DFT results

We ran DFT (PBEsol) on orthorhombic HgSn2PbTe4 (Pmmm, orthorhombic) (remark: doubtful) and found that its density of states within about 0.4 eV of the Fermi level is 0.294 states/eV per atom.
We ran DD-RSH-CAM on a substitutional Co impurity at the Ru site (CoRu) in monoclinic RuOsP4 (P2/m, monoclinic) (1/8 substitution) and found that its computed widest gap near the Fermi level is 0.812 eV, its computed gap between filled and empty levels is 0.812 eV, its net spin moment of the cell is 1 μB and its largest spin moment on one atom is 1.848 μB.